Computed values

| Crystal | Symmetry | System | Theory | Remark | Result |
|---|---|---|---|---|---|
| NbRuIrCo | Pmmm | at 1.5 GPa | DFT (r2SCAN) | - | cell length a 3.757 Å; cell length b 3.786 Å; cell parameter along the c axis 3.848 Å; density 13.50 g/cm3; mean nearest-neighbor separation 2.667 Å; shortest Ru–neighbor distance in the first coordination shell 2.667 Å |
| orthorhombic Al2LuN3 | No. 44 | - | DFT (r2SCAN) | - | calculated electronic band gap 2.7 eV |
| tetragonal SnNi6Ta | No. 123 | - | hybrid DFT (HSE06) | - | formation energy per atom -0.2 eV per atom |
| CeAg2Cd | Fm-3m | on the lattice of CeAg2In | DFT-PBEsol | - | density of states N(E) averaged over approximately E_F ± 0.2 eV 2.405 states/eV per atom; mean Fermi speed 1.531 10⁵ m/s; spin polarisation near the Fermi level 54.67 %; largest local spin magnetic moment μ_spin 0.621 μ_B |
| monoclinic ZnSiO3 | No. 12 | - | rigid-ion Morse (force field) | doubtful: it relaxed to a cell whose proportions differ from the given one's by over 8% | lowest zone-centre optic mode frequency (negative when imaginary) 101.2 cm-1 |
| Zn5Tl2S8 | I-4m2 | - | DFT-PBEsol | - | formation energy per atom -0.6 eV per atom |
| cubic Co4NiTi | No. 216 | - | DFT-PBEsol | - | formation energy per atom -0.1 eV per atom |
| rhombohedral Cd4SSe3 | No. 160 | (0001) biaxial strain, ε = -1% | Stillinger-Weber (force field) | - | volume per atom 27 Å^3/atom |
| orthorhombic SnCa2O4 | No. 55 | ε_biax = +3% in the (001) plane, all other strains zero | DFT-PBEsol | without LO-TO splitting | highest phonon wavenumber at q = 0 (without LO–TO splitting) 565 cm-1 |
| trigonal Ga4In2PAs5 | No. 156 | - | DFT (r2SCAN) | - | volume per atom 24 Å^3/atom |
| tetragonal SnMgK2S4 | No. 121 | - | DFT (r2SCAN) | - | reciprocal of the direction-averaged inverse hole effective mass 1.056 m_0 |
| In3BAs4 | Pmm2 | - | DFT (r2SCAN) | without LO-TO splitting | highest phonon wavenumber at q = 0 (without LO–TO splitting) 564 cm-1 |